clean TiN (100) facet, MoCl5 adsorbed on a full inhibitor layer of acetic acid (bound by AcOH → C2H3O2* + ½ H2; 5.6 per nm²), slab cell with a surface area of 1.78 nm² / transition-state theory on r2SCAN+rVV10 (remark: not checked against measurements; each molecule is taken to wait as the bound ion; the adsorbed precursor is ionized, so this holds only at about one per cell; with estimated vibrations) / activation energy for molecular desorption from the Arrhenius equation at 400 °C: 1.91 eV / log10 of the pre-exponential factor for molecular desorption in s⁻¹ at 400 °C: 16.8 / log10 of the molecular desorption rate constant in s⁻¹ at 250 °C: -1.6 / log10 of the molecular desorption rate constant in s⁻¹ at 400 °C: 2.6 / log10 of the molecular desorption rate constant in s⁻¹ at 550 °C: 5.2
OH-terminated amorphous SiO2 (4.1 OH nm⁻²), (2,4-dimethylpentadienyl)(ethylcyclopentadienyl)ruthenium adsorbed on a full inhibitor layer of butylphosphonic acid (bound by BuPO3H2 + OH* → PC4H10O3* + H2O; 3.4 per nm²), slab cell with a surface area of 1.45 nm² / transition-state theory on ωB97M-V//r2SCAN+rVV10 (remark: not checked against measurements; one patch of a glass that a learned potential made; the slab has a lower form; with estimated vibrations) / activation energy for molecular desorption from the Arrhenius equation at 250 °C: 0.76 eV / log10 of the molecular desorption rate constant in s⁻¹ at 150 °C: 9.8 / log10 of the molecular desorption rate constant in s⁻¹ at 250 °C: 11.6 / log10 of the molecular desorption rate constant in s⁻¹ at 350 °C: 12.8
bare Ru(0001) surface, (cyclopentadienyl)tris(dimethylamido)hafnium adsorbed on a full inhibitor layer of C6H6 (bound by C6H6 → C6H6*; 2.5 per nm²), less one molecule per cell,, slab cell with a surface area of 1.57 nm² / transition-state theory on rev-vdW-DF2//r2SCAN+rVV10 (remark: not checked against measurements; with estimated vibrations) / activation energy for molecular desorption from the Arrhenius equation at 250 °C: 1.45 eV / log10 of the molecular desorption rate constant in s⁻¹ at 150 °C: 6.6 / log10 of the molecular desorption rate constant in s⁻¹ at 250 °C: 9.9 / log10 of the molecular desorption rate constant in s⁻¹ at 350 °C: 12.1
OH-terminated amorphous Al2O3 (7.2 OH nm⁻²), tetrakis(dimethylamido)hafnium adsorbed on a full inhibitor layer of ethanol (bound by EtOH + OH* → C2H5O* + H2O; 5.4 per nm²), less one molecule per cell,, slab cell with a surface area of 1.11 nm² / transition-state theory on optB88-vdW//r2SCAN+rVV10 (remark: not checked against measurements; one patch of a glass that a learned potential made; the slab has a lower form; with estimated vibrations) / activation energy for molecular desorption from the Arrhenius equation at 250 °C: 1.08 eV / log10 of the molecular desorption rate constant in s⁻¹ at 150 °C: 6.2 / log10 of the molecular desorption rate constant in s⁻¹ at 250 °C: 8.7 / log10 of the molecular desorption rate constant in s⁻¹ at 350 °C: 10.4
amorphous Si3N4 with surface densities of 4.3 NH2 and 4.3 NH per nm², (benzene)(1,3-cyclohexadiene)ruthenium adsorbed on a full inhibitor layer of acetic acid (bound by AcOH + NH2* → C2H3O2* + NH3; 4.3 per nm²), slab cell with a surface area of 1.16 nm² / transition-state theory on rev-vdW-DF2//r2SCAN+rVV10 (remark: not checked against measurements; one patch of a glass that a learned potential made; the slab has a lower form; with estimated vibrations) / activation energy for molecular desorption from the Arrhenius equation at 250 °C: 0.60 eV / log10 of the molecular desorption rate constant in s⁻¹ at 150 °C: 10.8 / log10 of the molecular desorption rate constant in s⁻¹ at 250 °C: 12.2 / log10 of the molecular desorption rate constant in s⁻¹ at 350 °C: 13.1
Cu2O(100) with 5.6 bridging OH per nm² (a model of copper's native oxide), RuO4 adsorbed, 1.43 nm² cell / transition-state theory on r2SCAN+rVV10 (remark: not checked against measurements; an electron probably moves on adsorption) / activation energy for molecular desorption from the Arrhenius equation at 250 °C: 2.25 eV / log10 of the pre-exponential factor for molecular desorption in s⁻¹ at 250 °C: 16.0 / log10 of the molecular desorption rate constant in s⁻¹ at 150 °C: -10.8 / log10 of the molecular desorption rate constant in s⁻¹ at 250 °C: -5.7 / log10 of the molecular desorption rate constant in s⁻¹ at 350 °C: -2.2 / log10 of the molecular desorption rate constant in s⁻¹ at 450 °C: 0.3
bare Cu(111), bis(cyclopentadienyl)ruthenium adsorbed on a full inhibitor layer of ethanol (bound by EtOH → C2H5O* + ½ H2; 4.7 per nm²), 1.48 nm² cell / transition-state theory on r2SCAN+rVV10 (remark: not checked against measurements; the inhibitors move aside, over an unknown barrier; with estimated vibrations) / activation energy for molecular desorption from the Arrhenius equation at 250 °C: 0.44 eV / log10 of the pre-exponential factor for molecular desorption in s⁻¹ at 250 °C: 16.3 / log10 of the molecular desorption rate constant in s⁻¹ at 150 °C: 11.1 / log10 of the molecular desorption rate constant in s⁻¹ at 250 °C: 12.1 / log10 of the molecular desorption rate constant in s⁻¹ at 350 °C: 12.7
amorphous TiO2 with 4.1 OH per nm², MoCl5 adsorbed on a full inhibitor layer of ethanol (bound by EtOH + OH* → C2H5O* + H2O; 4.1 per nm²), less one molecule per cell,, 1.46 nm² cell / transition-state theory on rev-vdW-DF2//r2SCAN+rVV10 (remark: not checked against measurements; one patch of a glass that a learned potential made; with estimated vibrations) / activation energy for molecular desorption from the Arrhenius equation at 400 °C: 1.21 eV / log10 of the molecular desorption rate constant in s⁻¹ at 250 °C: 6.9 / log10 of the molecular desorption rate constant in s⁻¹ at 400 °C: 9.5 / log10 of the molecular desorption rate constant in s⁻¹ at 550 °C: 11.2
OH-terminated amorphous HfO2 (6.7 OH nm⁻²), (cyclopentadienyl)tris(dimethylamido)hafnium adsorbed on a full inhibitor layer of (dimethylamino)trimethylsilane (bound by SiMe3(NMe2) + H* → SiC3H9* + C2H7N; 2.5 per nm²), slab cell with a surface area of 1.19 nm² / transition-state theory on optB88-vdW//r2SCAN+rVV10 (remark: not checked against measurements; one patch of a glass that a learned potential made; with estimated vibrations) / activation energy for molecular desorption from the Arrhenius equation at 250 °C: 1.03 eV / log10 of the molecular desorption rate constant in s⁻¹ at 150 °C: 6.8 / log10 of the molecular desorption rate constant in s⁻¹ at 250 °C: 9.2 / log10 of the molecular desorption rate constant in s⁻¹ at 350 °C: 10.7
AlN(0001), with NH2 on three in four of the top Al atoms and NH3 on the rest, pyridine adsorbed, 1.00 nm² cell / transition-state theory on rev-vdW-DF2//r2SCAN+rVV10 (remark: not checked against measurements; the polar slab has an unscreened field) / activation energy for molecular desorption from the Arrhenius equation at 250 °C: 0.33 eV / log10 of the molecular desorption rate constant in s⁻¹ at 150 °C: 11.8 / log10 of the molecular desorption rate constant in s⁻¹ at 250 °C: 12.6 / log10 of the molecular desorption rate constant in s⁻¹ at 350 °C: 13.1
bare Mo(110) surface, Mo(C6H6)2 adsorbed on a full inhibitor layer of aniline (bound by aniline → C6H6N* + ½ H2; 2.6 per nm²), less one molecule per cell,, slab cell with a surface area of 1.54 nm² / transition-state theory on r2SCAN+rVV10 (remark: not checked against measurements; a structure isn't fully relaxed; with estimated vibrations) / activation energy for molecular desorption from the Arrhenius equation at 250 °C: 1.79 eV / log10 of the pre-exponential factor for molecular desorption in s⁻¹ at 250 °C: 17.8 / log10 of the molecular desorption rate constant in s⁻¹ at 150 °C: -3.6 / log10 of the molecular desorption rate constant in s⁻¹ at 250 °C: 0.5 / log10 of the molecular desorption rate constant in s⁻¹ at 350 °C: 3.2
hydroxylated m-ZrO2(-111), bridging OH coverage 4.5 nm⁻², H2O adsorbed on a full inhibitor layer of acetylacetone (enol) (bound by Hacac + OH* → C5H7O2* + H2O; 3.0 per nm²), slab cell with a surface area of 1.33 nm² / transition-state theory on rev-vdW-DF2//r2SCAN+rVV10 (remark: r2SCAN+rVV10 missed its lab check on layers' densities and losses) / activation energy for molecular desorption from the Arrhenius equation at 250 °C: 0.62 eV / log10 of the molecular desorption rate constant in s⁻¹ at 150 °C: 9.4 / log10 of the molecular desorption rate constant in s⁻¹ at 250 °C: 10.8 / log10 of the molecular desorption rate constant in s⁻¹ at 350 °C: 11.7 / log10 of the molecular desorption rate constant in s⁻¹ at 450 °C: 12.4
bare W(110), (cyclopentadienyl)tris(dimethylamido)hafnium adsorbed on a full inhibitor layer of isopropanol (bound by iPrOH → C3H7O* + ½ H2; 4.0 per nm²), 1.48 nm² cell / transition-state theory on r2SCAN+rVV10 (remark: not checked against measurements; with estimated vibrations) / activation energy for molecular desorption from the Arrhenius equation at 250 °C: 0.68 eV / log10 of the pre-exponential factor for molecular desorption in s⁻¹ at 250 °C: 19.1 / log10 of the molecular desorption rate constant in s⁻¹ at 150 °C: 11.0 / log10 of the molecular desorption rate constant in s⁻¹ at 250 °C: 12.6